Calculated properties

r2SCAN meta-GGA predicts that CuBe4N3 [R-3m, #166] has a bulk modulus of 202 GPa.
DFT (PBEsol) predicts that Ti3Mn3GaSi2 [P-62m, #189] has a net moment of 0.00 μB per atom.
r2SCAN+rVV10 gives AuSb4P5 [P-1, #2] a density of 5.74 g/cm³, an energy above competing phases of 40 meV/atom, a cohesive energy of 3.27 eV/atom and a states at Fermi level of 0.08 per eV per atom.
r2SCAN meta-GGA gives a (111) slab of CeCoB4 [P4/mmm, #123] a work function of 3.85 eV.
r2SCAN meta-GGA gives Ge2N [P1, #1] a volume of 16.7 Å³ per atom.
Experimentally, CoSe2 (Pa-3) has a formation enthalpy of -105.5 kJ/mol (298.15 K, selected mean of calorimetric and electrochemical cell values). vdW-DF-cx predicts that cubic cobalt diselenide [Pa-3, #205] has an energy of formation of -0.35 eV per atom.
r2SCAN meta-GGA gives TaRhCu [Imm2, #44] an energy of formation of -0.34 eV per atom.
r2SCAN meta-GGA predicts that PdHf2O5 [C2, #5] has a volume of 11.8 Å³ per atom.
r2SCAN meta-GGA predicts that ScPt3Al [Cmmm] has an energy of formation of -1.13 eV per atom.
r2SCAN+rVV10 gives PdScAlTe5 [P3m1, #156] a volume of 28.6 Å³ per atom.
r2SCAN+DMFT at 600 K, paramagnetic predicts that Cu5FeRh6O13 [P-6m2, #187] (double counting: following, kelvin: 600) has a paramagnet's gap by DMFT of 1.6 eV, a paramagnet's largest lasting local moment along one axis by DMFT of 4.58 μB and a largest instantaneous local moment along one axis by DMFT of 4.62 μB.
r2SCAN meta-GGA gives Mn3Al2 [R3] a shear modulus of 65 GPa and a Young's modulus of 154 GPa.
r2SCAN meta-GGA gives Rh2Si3Bi [P1, #1] an energy of formation of -0.51 eV per atom.
r2SCAN meta-GGA predicts that Ti11Mn8SnH8 [C2/m, #12] has a shear modulus of 45 GPa and a Young's modulus of 115 GPa.
r2SCAN meta-GGA predicts that Ag2PtZrO5 [Pnma, #62] has a volume of 13.3 Å³ per atom.
QSGW gives LaPtSb [F-43m, #216] a least direct gap by QSGW of 0.69 eV.